First-principles data

[B3LYP] calcite-type cobalt carbonate, keeping the MnCO3 lattice: calculated smallest direct gap = 4.643 eV, max. atomic spin moment ms = 2.677 Bohr magnetons